| crystal | system | method | remark | ZPE contribution to the overall reaction energy, from the separated reactants to the product [eV] |
|---|---|---|---|---|
| clean (2×1)-reconstructed Si0.5Ge0.5(001) under −2.0% epitaxial strain, matched to Si | reaction BH3(g) → BH2* + H* (dissociative adsorption; BH2 goes to the Ge atom and H to the Si atom) at the two atoms of one dimer (bare Si and bare Ge), 2.36 nm² cell | r2SCAN+rVV10 | one random arrangement of the alloy; other bonds change too | 0.07 |